{"compound": "BaSrSb4", "space_group": "P-1", "system": "2 + 2 superlattice", "method": "PET-OMat-S (machine-learned potential)", "bulk elastic modulus [GPa]": 28}